DFT results

With GGA-PBE, we obtain for a (100)-oriented film of FeCo (about 8 Å thick) (remark: doubtful) a spin polarisation of the electronic states near the Fermi level of -63.56 %. Calculations on As substituting for Sb in MnPtSb (space group F-43m) (1 in 8) with r2SCAN meta-GGA (remark: doubtful: the average over energy may be far from the value at the Fermi level itself, and can even change the other way) yield a spin polarisation of the electronic states near the Fermi level of 45.76 %. With GGA-PBEsol, we obtain for Fe3Ni2 (space group C2/m) (remark: doubtful) a spin polarisation of the electronic states near the Fermi level of -44.10 %. Calculations on the NiO (001) surface (space group Fm-3m) (6.3 Å film) with revPBE (remark: not the ground state; doubtful) yield a spin polarisation of the electronic states near the Fermi level of -11.69 %.